Formula; Space group; System; Functional; Result
CuPtF6; P-1; -; PBE; "largest atomic magnetic moment 0.65 μB; μ_0M_s 0.11 T; abs((N_↑ − N_↓)/(N_↑ + N_↓)) at EF 100 %; ferromagnetic stabilization energy relative to the lowest competing magnetic order 1 meV per magnetic atom"
hexagonal TiBeGe; P63/mmc; -; r2SCAN; "mass density 5.40 g/cm³; atomisation energy per atom 4.58 eV per atom; DOS at EF 0.22 per eV per atom"
cubic OsIrB; P213; -; PBE; "mass density 17.81 g/cm³; energy relative to competing phases 370 meV/atom; atomisation energy per atom 7.12 eV per atom; DOS at EF 1.06 per eV per atom"
CaMnO2; R-3m; double counting: following, kelvin: 600; PBEsol+DMFT at 600 K with no U on the anions, paramagnetic; "PM-state E_gap (DMFT) 2.7 eV; DMFT long-time local moment along one axis in the paramagnetic state, maximum over sites 4.8 μB; maximum DMFT instantaneous local moment √⟨m_z²⟩ 4.82 μB"
NaGd4As3S2; R-3m; -; r2SCAN+rVV10; "mass density 6.39 g/cm³; energy relative to competing phases 42 meV/atom; atomisation energy per atom 5.22 eV per atom; DOS at EF 0.03 per eV per atom"
orthorhombic K2MnTe2; Ibam; -; HSE06; calculated band gap 3.20 eV
tetragonal LuOF; P4/nmm; -; r2SCAN; "mass density 10.51 g/cm³; energy relative to competing phases 122 meV/atom"
monoclinic Rb2TiVF6; C2/m; -; r2SCAN+U; "mass density 3.73 g/cm³; energy relative to competing phases 134 meV/atom"
hexagonal Cs2NiGeBr6; P-6m2; -; r2SCAN; formation energy from the elements -1.24 eV per atom
LiMo3Se3Br; P-1; no spin; r2SCAN; K0 51 GPa
Mn2CrTcO6; P1; -; r2SCAN+U; cell volume per atom 10.6 Å³/atom
tetragonal Tl2NiMnCl6; P4/mmm; -; r2SCAN+U; "largest atomic magnetic moment 4.41 μB; μ_0M_s 0.00 T; ferromagnetic stabilization energy relative to the lowest competing magnetic order -91 meV per magnetic atom"
tetragonal LiMnSe2; I-42d; -; r2SCAN; magnetization M 1.00 μB per atom
monoclinic Fe5Cl12; P2/m; -; r2SCAN+U+rVV10; formation energy from the elements -1.13 eV per atom
orthorhombic HgBrCl; Pnma; -; rev-vdW-DF2; magnetization M 0.00 μB per atom
hexagonal CeAl3C3; P63/mmc; -; r2SCAN; formation energy from the elements -0.35 eV per atom
rhombohedral CdMnO2; R-3m; -; r2SCAN+U; "largest atomic magnetic moment 4.29 μB; μ_0M_s 0.00 T"
tetragonal Na2CdSnS4; I-4; -; HSEsol; "calculated minimum direct band gap 3.00 eV; mass density 3.22 g/cm³; energy relative to competing phases 27 meV/atom"
orthorhombic CrVO5; Pmn21; -; r2SCAN+rVV10; "G 37.6 GPa; elastic modulus (E) 94.8 GPa"
NiF3; P6/mmm; -; r2SCAN+U; "largest atomic magnetic moment 1.14 μB; μ_0M_s 0.21 T; abs((N_↑ − N_↓)/(N_↑ + N_↓)) at EF 100 %; ferromagnetic stabilization energy relative to the lowest competing magnetic order 15.1 meV per magnetic atom"
monoclinic Mg2Ga2O5; C2/m; -; r2SCAN; cell volume per atom 10.0 Å³/atom
(CNCl)(CCl4); P21/m; -; r2SCAN+D4; cell volume per atom 23.7 Å³/atom
rhombohedral TiBe3; R-3m; -; PBE; "largest atomic magnetic moment 0.63 μB; μ_0M_s 0.21 T; abs((N_↑ − N_↓)/(N_↑ + N_↓)) at EF 26 %; ferromagnetic stabilization energy relative to the lowest competing magnetic order 25 meV per magnetic atom"
G-phase Nb6Fe16Si7; -; -; r2SCAN; formation energy from the elements -0.31 eV per atom
monoclinic GdSc2B6; C2/m; -; r2SCAN; cell volume per atom 10.9 Å³/atom
CsCrVCl6; P3m1; -; r2SCAN+U+rVV10; cell volume per atom 28.9 Å³/atom
LuCuS2; R-3m; -; HSEsol; calculated band gap 2.26 eV
cubic Cs2MnCl6; Fm-3m; double counting: following, kelvin: 600; PBEsol+DMFT at 600 K, paramagnetic; "calculated energy gap of the paramagnetic state from dynamical mean-field theory 1.8 eV; DMFT long-time local moment along one axis in the paramagnetic state, maximum over sites 3.2 μB"
CoBeSi; P4/nmm; no spin; r2SCAN; "mass density 4.85 g/cm³; atomisation energy per atom 4.60 eV per atom; DOS at EF 0.309 per eV per atom"
rhombohedral Ni3Fe2GeO8; R3m; -; r2SCAN+U; cell volume per atom 10.2 Å³/atom
RbBe2CN3; Pmma; -; HSE06; calculated band gap 2.24 eV
hexagonal BaThF6; P-6; -; PBE0; cell volume per atom 18.4 Å³/atom